Calculated properties

Formula & Case & Method & Remark & Quadrupole coupling C_Q of ⁶⁷Zn [MHz] \\
\hline
non-crystalline InGaZnO$_{4}$ formed by cooling at 3 kelvin per picosecond & Zn atom (bonded to 5 O; 3.44 Å from the defect) at an O vacancy holding one H (charge +1; as H on metal; the missing O was bonded to 2 In and 1 Ga; nearest metals Ga at 1.9 Å, In at 2.0 Å, In at 2.4 Å, Ga at 3.3 Å and Zn at 3.4 Å) & HSE06 on r²SCAN geometries & such values missed their lab check; a learned potential made the glass & -22.0 \\